Computed values

Q: What does r2SCAN+rVV10 give for one Kr atom in glassy SiO$_2$ (remark: not checked against measurements; a learned potential made the glass)?
A: The E$_{sol}$ (most stable site, vs. free gas, < 0 if bound, median of 5 cells) is -0.29 eV and the incorporation energy with zero-point correction at the most stable site (from the free gas, negative if exothermic, median over 5 cells) is -0.28 eV.

Task: estimate the rev-vdW-DF2 on r2SCAN+rVV10 geometries result for one CO molecule in amorphous Si$_{44}$N$_{62}$H$_{26}$ (a model of SiN:H at 20 at.% H concentration) (remark: not checked against measurements; the glass is a bond-switching model; for the intact gas, which may also react with the glass).
Answer: E$_{sol}$ (most stable site, vs. free gas, < 0 if bound, median of 5 cells) 0.04 eV

Q: What does r2SCAN+rVV10 give for one N2 molecule in SiOCN (amorphous, 11 at% H, model formula Si$_{40}$O$_{40}$N$_{18}$C$_{10}$H$_{14}$) (remark: not checked against measurements; the glass is a bond-switching model; for the intact gas, which may also react with the glass)?
A: The E$_{sol}$ (most stable site, vs. free gas, < 0 if bound, median of 5 cells) is -0.30 eV and the incorporation energy with zero-point correction at the most stable site (from the free gas, negative if exothermic, median over 5 cells) is -0.28 eV.